{"compound": "RuPtNi2Al4", "space_group": "P4/mmm, no. 123", "system": "Cu_{Pt} center, site fraction 1/4", "method": "HSE06", "average DOS within approximately ±0.4 eV of the Fermi level [states/eV per atom]": 0.281}
{"compound": "InAl2GaP3As", "space_group": "Pm, no. 6", "method": "PBEsol", "longitudinal wave speed c_L in a polycrystal [km s⁻¹]": 5.857, "polycrystalline transverse sound velocity [km s⁻¹]": 3.252, "elastic Debye temperature θ_D [K]": 384.2}
{"compound": "SrMnF6", "space_group": "R-3m, no. 166", "method": "RS-DDH", "computed band gap [eV]": 6.8}
{"compound": "BaCaZnTe3", "space_group": "Cmcm, no. 63", "system": "neutral V_{Ba} center, supercell size: 36 atoms, reference: pure elements", "method": "SevenNet-l3i5+D3(BJ) (machine-learned potential)", "formation energy [eV]": 4.5}
{"compound": "Pt5GaP", "space_group": "P4/mmm, no. 123", "system": "Ag_{Ga} center, site fraction 1/4", "method": "r2SCAN+SOC", "remark": "doubtful: it includes the strain energy of another functional's geometry", "substitution energy E_sub [eV]": 1.6}
{"compound": "ScTlIn2Cl6", "space_group": "R3, no. 146", "system": "Mg_{Tl} center, site fraction 1/4", "method": "HSE06", "computed widest band gap in the vicinity of the Fermi level [eV]": 1.966, "computed occupied-unoccupied gap [eV]": 1.569, "total spin magnetic moment of the cell [Bohr magnetons]": 1, "largest atomic spin magnetic moment [Bohr magnetons]": 0.242}
{"compound": "ScFe2CP", "space_group": "Cmcm, no. 63", "system": "Zr_{Sc} center, site fraction 1/6", "method": "HSE06", "remark": "doubtful: it includes the strain energy of another functional's geometry", "substitution energy E_sub [eV]": -0.1}
{"compound": "Ca2Pd3", "space_group": "P4/mbm, no. 127", "method": "PBEsol", "remark": "without LO-TO splitting", "maximum zone-center phonon frequency (no LO-TO splitting) [1/cm]": 261}
{"compound": "MgLaRu2Ge2", "space_group": "P4mm", "system": "Ag substituting for Ru, 1 in 8", "method": "HSE06", "remark": "doubtful: it includes the strain energy of another functional's geometry", "substitution energy E_sub [eV]": 2.1}
{"compound": "Pb3SeTe2", "space_group": "C2/c, no. 15", "system": "(010) surface plane, 20.2 Å thick film", "method": "HISS", "valence band maximum below the vacuum level [eV]": 5.0}
{"compound": "SnTiS2Se2", "space_group": "P-1, no. 2", "method": "rev-vdW-DF2", "average DOS within approximately ±0.4 eV of the Fermi level [states/eV per atom]": 0.298}
{"compound": "U2Ir2Sn", "space_group": "P4/mbm", "system": "(100) surface, 3.8 Å film", "method": "BEEF-vdW", "computed band gap [eV]": 0.0}
{"compound": "InAl4P3Sb2", "space_group": "R3m, no. 160", "system": "(11-20) surface plane, 6.2 Å thick film", "method": "r2SCAN", "electron affinity [eV]": 4.8}
{"compound": "TaPd", "space_group": "P4/nmm, no. 129", "system": "Bi_{Pd} center, site fraction 1/16", "method": "MACE-MPA-0 (machine-learned potential)", "substitution energy E_sub [eV]": 2.0}
{"compound": "ZrV2Ge2", "space_group": "P4/mbm", "method": "r2SCAN", "average DOS within approximately ±0.4 eV of the Fermi level [states/eV per atom]": 0.579}
{"compound": "CsY2TlSe4", "space_group": "P-6m2, no. 187", "system": "(11-20) surface plane, 4.1 Å thick film", "method": "optPBE-vdW", "computed minimum direct energy gap [eV]": 2.403}